tetragonal Ru2IrNi2Al5 [#99]
functional: PET-OMat-S (machine-learned potential)
formation energy from the elements: -0.72 eV/atom

rhombohedral CuPtO3 [#148]
functional: vdW-DF2
remark: doubtful: it includes the strain energy of another functional's geometry
formation energy from the elements: -0.64 eV/atom

orthorhombic Zr4NiCu [#65]
functional: AM05
remark: doubtful: it includes the strain energy of another functional's geometry
formation energy from the elements: -0.19 eV/atom

ZrHfNbN3 [P3m1]
functional: PBEsol
formation energy from the elements: -1.67 eV/atom